r2SCAN+rVV10 gives Y6OsTe2 (P-62m) a magnetic moment of 0.0 μB per atom.
r2SCAN+rVV10 predicts that orthorhombic ZnInGeN3 (No. 20) has a magnetic moment of 0.0 μB per atom.
r2SCAN meta-GGA gives cubic MgPtBe4 (No. 216) a magnetic moment of 0.0 μB per atom.
rev-vdW-DF2 predicts that tetragonal Ca6BiO6 (No. 139) has a magnetic moment of 0.0 μB per atom.